Simulation summary

C₈H₁₀N₂O₆ (P1), at 4.5 GPa | HSE06+D3 | calculated band gap 3.6 eV
tetragonal IrTi, +1.6% uniaxial strain along [110], other dimensions held | HSEsol | calculated band gap 0.0 eV; vs measured: unstrained IrTi (phase not stated): band gap 0 eV (a metal, no gap)
Mg5Zn3 (Cmmm) | DFT-HSE06 | calculated band gap 0.0 eV
AlAsHRb (P6₃mc) | HSEsol | calculated band gap 2.6 eV